Computed values

Crystal	Symmetry	Method	Result
Pt5GeSb	P4/mmm	r²SCAN	absolute value of eQV_zz/h at the antimony nucleus 45.4 MHz; highest Sb NQR frequency 13.6 MHz
CuZrGeSb	P4/nmm	r²SCAN	absolute value of eQV_zz/h at the copper nucleus 7.63 MHz; highest Cu NQR frequency 3.82 MHz; electric field gradient (EFG) V$_{zz}$ at germanium nuclei -15.6 ×10²¹ V/m²; germanium electric field gradient (EFG) asymmetry parameter 0.00; absolute value of eQV_zz/h at the germanium nucleus 73.8 MHz; highest Ge NQR frequency 12.3 MHz
Zn$_4$CuSc	Pmma	r²SCAN	absolute value of eQV_zz/h at the copper nucleus 11.5 MHz; highest Cu NQR frequency 5.84 MHz
InPd$_3$Ba	Imma	r²SCAN	absolute value of eQV_zz/h at the indium nucleus 432 MHz; highest In NQR frequency 71.9 MHz
K3GaSb2	Ibam	r²SCAN+rVV10	absolute value of eQV_zz/h at the antimony nucleus 317 MHz; highest Sb NQR frequency 92.0 MHz
trigonal Ca1 Co1 Np1 O6	#163	r²SCAN+U	absolute value of eQV_zz/h at the cobalt nucleus 22.8 MHz; highest Co NQR frequency 4.89 MHz; electric field gradient (EFG) V$_{zz}$ at neptunium nuclei 28.9 ×10²¹ V/m²; neptunium electric field gradient (EFG) asymmetry parameter 0.00; electric field gradient (EFG) V$_{zz}$ at oxygen nuclei 5.51 ×10²¹ V/m²; oxygen electric field gradient (EFG) asymmetry parameter 0.97
TiLiNa$_2$F$_6$	P2$_1$/c	r²SCAN+U	absolute value of eQV_zz/h at the lithium nucleus 0.062 MHz; highest Li NQR frequency 0.032 MHz; electric field gradient (EFG) V$_{zz}$ at titanium nuclei 7.91 ×10²¹ V/m²; titanium electric field gradient (EFG) asymmetry parameter 0.20; absolute value of eQV_zz/h at the titanium nucleus 47.2 MHz; highest Ti NQR frequency 10.1 MHz
K$_2$RbOI	P4/mmm	r²SCAN+rVV10	absolute value of eQV_zz/h at the potassium nucleus 13.1 MHz; highest K NQR frequency 6.56 MHz; electric field gradient (EFG) V$_{zz}$ at oxygen nuclei -1.00 ×10²¹ V/m²; oxygen electric field gradient (EFG) asymmetry parameter 0.00; absolute value of eQV_zz/h at the oxygen nucleus 0.619 MHz; highest O NQR frequency 0.186 MHz
CdCaSrAsP	Cmc2$_1$	r²SCAN+rVV10	absolute value of eQV_zz/h at the arsenic nucleus 83.7 MHz; highest As NQR frequency 41.9 MHz; electric field gradient (EFG) V$_{zz}$ at phosphorus nuclei 4.96 ×10²¹ V/m²; phosphorus electric field gradient (EFG) asymmetry parameter 0.44
SrIn2	Imma	r²SCAN	absolute value of eQV_zz/h at the indium nucleus 44.7 MHz; highest In NQR frequency 7.30 MHz
RhNiCaP$_2$	I4/mmm	r²SCAN	absolute value of eQV_zz/h at the nickel nucleus 6.89 MHz; highest Ni NQR frequency 3.45 MHz; electric field gradient (EFG) V$_{zz}$ at rhodium nuclei 2.97 ×10²¹ V/m²; rhodium electric field gradient (EFG) asymmetry parameter 0.65
K$_2$O$_2$Cl	I4/mmm	r²SCAN	absolute value of eQV_zz/h at the chlorine nucleus 0.764 MHz; highest Cl NQR frequency 0.383 MHz; electric field gradient (EFG) V$_{zz}$ at oxygen nuclei -25.6 ×10²¹ V/m²; oxygen electric field gradient (EFG) asymmetry parameter 0.80; absolute value of eQV_zz/h at the oxygen nucleus 15.9 MHz; highest O NQR frequency 4.33 MHz
RbO$_2$F$_2$	P-1	r²SCAN+rVV10	absolute value of eQV_zz/h at the oxygen nucleus 8.29 MHz; highest O NQR frequency 2.34 MHz; electric field gradient (EFG) V$_{zz}$ at fluorine nuclei 12.1 ×10²¹ V/m²; fluorine electric field gradient (EFG) asymmetry parameter 0.04
Hf2NbZn3	P4/mmm	r²SCAN	absolute value of eQV_zz/h at the niobium nucleus 5.85 MHz; highest Nb NQR frequency 0.975 MHz
Hf2Ni3Cu4	C2/m	r²SCAN	absolute value of eQV_zz/h at the copper nucleus 16.5 MHz; highest Cu NQR frequency 8.53 MHz
VHfCrO$_6$	P4$_2$nm	r²SCAN+U	absolute value of eQV_zz/h at the hafnium nucleus 1066 MHz; highest Hf NQR frequency 228 MHz; electric field gradient (EFG) V$_{zz}$ at vanadium nuclei -1.14 ×10²¹ V/m²; vanadium electric field gradient (EFG) asymmetry parameter 0.82; absolute value of eQV_zz/h at the vanadium nucleus 1.43 MHz; highest V NQR frequency 0.285 MHz
SrBaGeO$_4$	P2$_1$2$_1$2$_1$	r²SCAN	absolute value of eQV_zz/h at the strontium nucleus 31.3 MHz; highest Sr NQR frequency 5.08 MHz; electric field gradient (EFG) V$_{zz}$ at germanium nuclei -3.23 ×10²¹ V/m²; germanium electric field gradient (EFG) asymmetry parameter 0.29; absolute value of eQV_zz/h at the germanium nucleus 15.3 MHz; highest Ge NQR frequency 2.54 MHz
InPd$_2$La$_5$	I4/mcm	r²SCAN	absolute value of eQV_zz/h at the indium nucleus 48.8 MHz; highest In NQR frequency 8.13 MHz
Bi$_2$HfCs$_2$	Ibam	r²SCAN+rVV10	absolute value of eQV_zz/h at the hafnium nucleus 1010 MHz; highest Hf NQR frequency 216 MHz; electric field gradient (EFG) V$_{zz}$ at bismuth nuclei 34.7 ×10²¹ V/m²; bismuth electric field gradient (EFG) asymmetry parameter 0.15; absolute value of eQV_zz/h at the bismuth nucleus 354 MHz; highest Bi NQR frequency 59.0 MHz
C$_{10}$H$_4$N$_2$S$_2$	P-1	r²SCAN+rVV10	absolute value of eQV_zz/h at the sulfur nucleus 29.3 MHz; highest S NQR frequency 15.6 MHz
ScPdCu	I4mm	r²SCAN	absolute value of eQV_zz/h at the palladium nucleus 65.9 MHz; highest Pd NQR frequency 19.8 MHz; electric field gradient (EFG) V$_{zz}$ at copper nuclei -1.74 ×10²¹ V/m²; copper electric field gradient (EFG) asymmetry parameter 0.00; absolute value of eQV_zz/h at the copper nucleus 9.25 MHz; highest Cu NQR frequency 4.62 MHz
Nb$_2$Ta$_2$TiB$_6$	Cmmm	r²SCAN	absolute value of eQV_zz/h at the tantalum nucleus 442 MHz; highest Ta NQR frequency 86.8 MHz; electric field gradient (EFG) V$_{zz}$ at niobium nuclei -2.51 ×10²¹ V/m²; niobium electric field gradient (EFG) asymmetry parameter 0.96; absolute value of eQV_zz/h at the niobium nucleus 19.4 MHz; highest Nb NQR frequency 2.98 MHz
PdNiRbF$_6$	C2	r²SCAN+U	absolute value of eQV_zz/h at the nickel nucleus 9.97 MHz; highest Ni NQR frequency 4.99 MHz
Cu3Co(OH)6Cl2	C2/m	r²SCAN+U	absolute value of eQV_zz/h at the chlorine nucleus 5.25 MHz; highest Cl NQR frequency 2.63 MHz
Ca2ScRh5B2	P4/mbm	r²SCAN	absolute value of eQV_zz/h at the scandium nucleus 5.09 MHz; highest Sc NQR frequency 1.09 MHz; electric field gradient (EFG) V$_{zz}$ at boron nuclei 0.20 ×10²¹ V/m²; boron electric field gradient (EFG) asymmetry parameter 0.28; absolute value of eQV_zz/h at the boron nucleus 0.198 MHz; highest B NQR frequency 0.100 MHz
MnNaSeS	Pmmn	r²SCAN	absolute value of eQV_zz/h at the manganese nucleus 23.6 MHz; highest Mn NQR frequency 6.95 MHz; electric field gradient (EFG) V$_{zz}$ at selenium nuclei -16.7 ×10²¹ V/m²; selenium electric field gradient (EFG) asymmetry parameter 0.15; electric field gradient (EFG) V$_{zz}$ at sulfur nuclei -2.37 ×10²¹ V/m²; sulfur electric field gradient (EFG) asymmetry parameter 0.37
GaZn$_2$NiLa	P4/mmm	r²SCAN	absolute value of eQV_zz/h at the zinc nucleus 26.4 MHz; highest Zn NQR frequency 7.90 MHz; electric field gradient (EFG) V$_{zz}$ at gallium nuclei -12.4 ×10²¹ V/m²; gallium electric field gradient (EFG) asymmetry parameter 0.00; absolute value of eQV_zz/h at the gallium nucleus 51.1 MHz; highest Ga NQR frequency 25.6 MHz
NaKCsH$_3$	P2$_1$/m	r²SCAN	absolute value of eQV_zz/h at the potassium nucleus 1.46 MHz; highest K NQR frequency 0.832 MHz; electric field gradient (EFG) V$_{zz}$ at sodium nuclei 0.28 ×10²¹ V/m²; sodium electric field gradient (EFG) asymmetry parameter 0.44; absolute value of eQV_zz/h at the sodium nucleus 0.701 MHz; highest Na NQR frequency 0.362 MHz
InBr$_2$F	Immm	r²SCAN+rVV10	absolute value of eQV_zz/h at the bromine nucleus 216 MHz; highest Br NQR frequency 110 MHz; electric field gradient (EFG) V$_{zz}$ at fluorine nuclei 14.3 ×10²¹ V/m²; fluorine electric field gradient (EFG) asymmetry parameter 0.01
Ga$_2$Rh$_5$Sb	Pbam	r²SCAN	absolute value of eQV_zz/h at the antimony nucleus 146 MHz; highest Sb NQR frequency 43.9 MHz
LiCs$_5$As$_2$	P6$_3$/mmc	r²SCAN+rVV10	absolute value of eQV_zz/h at the arsenic nucleus 5.88 MHz; highest As NQR frequency 2.94 MHz
Pd$_2$CaAs	Pnma	r²SCAN	absolute value of eQV_zz/h at the arsenic nucleus 55.2 MHz; highest As NQR frequency 31.8 MHz